{"compound": "La3FeC3", "space_group": "Cmcm", "system": "(110) facet, 13.4 Å thick film", "method": "BLYP", "remark": "doubtful: it includes the strain energy of another functional's geometry", "surface formation energy [J m⁻²]": 1.33}
{"compound": "Ga7P3Sb4", "space_group": "Cm", "system": "neutral P antisite on the Ga site (PGa) (site 4 of 7), relative to the pure elements, supercell of 42 atoms", "method": "SG4", "remark": "doubtful: it includes the strain energy of another functional's geometry", "formation energy E_f [eV]": 1.70}
{"compound": "ScCr2AlS6", "space_group": "R3", "system": "neutral vacancy on the Cr sublattice (VCr) (site 2 of 2), calculated in a cell of 30 atoms", "method": "r²SCAN", "average outward displacement of the defect's nearest neighbors [angstrom]": 0.065, "max. displacement of host atoms [angstrom]": 0.165}
{"compound": "Mg24CSe23", "space_group": "R3", "method": "optB88-vdW", "largest local magnetic moment (spin contribution) [μ_B]": 1.230}
{"compound": "LaYSeS", "space_group": "R3m", "system": "(11-20) facet, 8.0 Å thick film", "method": "mBEEF", "remark": "doubtful: it includes the strain energy of another functional's geometry", "surface formation energy [J m⁻²]": 0.92}
{"compound": "RbYIn2Cl6", "space_group": "R3", "system": "neutral Y interstitial (Y_i), calculated in a cell of 30 atoms", "method": "GGA-PBEsol", "max. displacement of host atoms [angstrom]": 2.357}
{"compound": "Y4Al2O", "system": "(100)-oriented film, ~11 Å thick, indexed on the ordered crystal's axes, outermost Y replaced by Sc", "method": "r²SCAN", "E_vac − EF [eV]": 3.12}
{"compound": "MgScPd6", "space_group": "P4/mmm", "method": "WC", "mean density of states in a window of roughly ±0.4 eV centred on EF [states/eV per atom]": 0.857}
{"compound": "La2Pd4GaAs3", "space_group": "C222", "system": "In at the Pd position (InPd) (site 3 of 3), 1/12 substitution", "method": "GGA-PBEsol", "substitution energy [eV]": 1.63}
{"compound": "AgZn5", "space_group": "P-62m", "system": "neutral B interstitial (B_i), 36-atom simulation cell, Zn-rich chemical potentials", "method": "PET-OMat-S (machine-learned potential)", "formation energy E_f [eV]": 2.55}
{"compound": "SrMgTiPt2", "space_group": "I-4m2", "system": "(100) facet, 8.5 Å thick film", "method": "MGGAC", "E_vac − EF [eV]": 3.36}
{"compound": "Zr5Ge4", "space_group": "P63/mcm", "system": "neutral H interstitial, 36-atom cell, Zr-rich", "method": "PET-OMat-S (machine-learned potential)", "formation energy E_f [eV]": 0.12}
{"compound": "TaRu3", "space_group": "P63/mmc", "system": "neutral vacancy on the Ta sublattice (VTa), 24-atom simulation cell, Ru-rich chemical potentials", "method": "PET-OMat-S (machine-learned potential)", "formation energy E_f [eV]": 3.14}
{"compound": "SrZnO2 (strontium zincate)", "space_group": "P3121", "system": "F at the O position (FO), 1/18 substitution", "method": "r²SCAN", "lattice parameter a [angstrom]": 5.696, "cell parameter along the c axis [angstrom]": 6.597, "average distance from the impurity site to the 2 nearest atoms [angstrom]": 2.213, "relative change in volume per atom [%]": 1.559}
{"compound": "CuGa2Te4", "system": "(101)-oriented film, ~10 Å thick, indexed on the ordered crystal's axes, outermost Te replaced by Se", "method": "GGA-PBEsol", "mean nearest-neighbor separation [angstrom]": 2.474, "z_max − z_min of the atomic positions [angstrom]": 8.847, "nearest-neighbour distance from a substitution site to the rest of the slab [angstrom]": 2.295}
{"compound": "ZnIn4Ga5", "space_group": "P1", "system": "Cd at the Ga position (CdGa) (site 1 of 5), 1/15 substitution", "method": "GGA-PBEsol", "substitution energy [eV]": 0.26}